{"compound": "ordered Ir₂Si₀.₅Ge₀.₅", "space_group": "Pmn2₁, No. 31", "method": "AM05", "electronic density of states near the Fermi level (within about 0.4 eV) [states/eV per atom]": 0.528}
{"compound": "AlB2-type manganese diboride", "system": "[1-100], [0001] shear strain component = +2.25%", "method": "GGA-PBEsol", "electronic density of states near the Fermi level (within about 0.4 eV) [states/eV per atom]": 0.272, "elastic strain energy [meV atom⁻¹]": 1.801, "shear stress τ [GPa]": 3.460}
{"compound": "CrMn₃Te₈", "space_group": "R-3m, No. 166", "method": "optB88-vdW", "electronic density of states near the Fermi level (within about 0.4 eV) [states/eV per atom]": 0.507, "spin polarization near the Fermi level [%]": 12.82, "largest atomic spin magnetic moment [μB]": 3.059}
{"compound": "Ge₂BiIn₃Te₈", "space_group": "Pm, No. 6", "method": "DFT-LDA", "electronic density of states near the Fermi level (within about 0.4 eV) [states/eV per atom]": 0.270}
{"compound": "LiFeI₄", "space_group": "P2/m, No. 10", "system": "magnetic moments reversed on every other (100) plane", "method": "vdW-DF-cx", "electronic density of states near the Fermi level (within about 0.4 eV) [states/eV per atom]": 0.827}
{"compound": "LaRh₂Si₂", "space_group": "I4/mmm, No. 139", "method": "GGA-PBEsol", "electronic density of states near the Fermi level (within about 0.4 eV) [states/eV per atom]": 0.529, "highest Γ-point phonon frequency of the simulation cell [1/cm]": 357.1}
{"compound": "SrCu₄Sn₂", "space_group": "I4/mcm, No. 140", "method": "AM05", "electronic density of states near the Fermi level (within about 0.4 eV) [states/eV per atom]": 0.288}
{"compound": "ScAgZn₄", "space_group": "P6₃mc, No. 186", "method": "GGA-PBEsol", "electronic density of states near the Fermi level (within about 0.4 eV) [states/eV per atom]": 0.511, "G_VRH [GPa]": 22.22, "VRH Young's modulus [GPa]": 62.00, "single-crystal elastic constant C11 [GPa]": 130.1, "single-crystal elastic constant C12 [GPa]": 108.1, "single-crystal elastic constant C13 [GPa]": 64.28}
{"compound": "Pt3HfTeSe7", "space_group": "P3m1", "system": "at 1 GPa", "method": "rev-vdW-DF2", "electronic density of states near the Fermi level (within about 0.4 eV) [states/eV per atom]": 0.306}
{"compound": "PdCu₄", "space_group": "P4₂/m, No. 84", "method": "r²SCAN", "electronic density of states near the Fermi level (within about 0.4 eV) [states/eV per atom]": 0.302}
{"compound": "In₅AlN₄As₂", "space_group": "P3m1, No. 156", "system": "lattice fixed to that of In₅AlN₄P₂", "method": "WC", "electronic density of states near the Fermi level (within about 0.4 eV) [states/eV per atom]": 0.137}
{"compound": "WCo2Cu", "space_group": "I4/mmm", "system": "at 5 GPa", "method": "GGA-PBEsol", "electronic density of states near the Fermi level (within about 0.4 eV) [states/eV per atom]": 0.640}
{"compound": "ZrPd₆Ga", "space_group": "Amm2, No. 38", "method": "r²SCAN", "electronic density of states near the Fermi level (within about 0.4 eV) [states/eV per atom]": 0.401}
{"compound": "Ta₂MnPt₉", "space_group": "P4/mmm, No. 123", "method": "HISS", "electronic density of states near the Fermi level (within about 0.4 eV) [states/eV per atom]": 0.151, "spin polarization near the Fermi level [%]": 0.41, "largest atomic spin magnetic moment [μB]": 4.592}
{"compound": "HfTiVTa₂C₅", "space_group": "Pm, No. 6", "system": "+2.4% (001) biaxial strain, out-of-plane dimension fixed", "method": "GGA-PBEsol", "electronic density of states near the Fermi level (within about 0.4 eV) [states/eV per atom]": 0.339, "elastic strain energy [meV atom⁻¹]": 25.44, "average in-plane stress (tensile positive) [GPa]": 15.20}
{"compound": "W₄Pd₅Pt₃", "space_group": "C2, No. 5", "method": "LAK", "electronic density of states near the Fermi level (within about 0.4 eV) [states/eV per atom]": 0.490}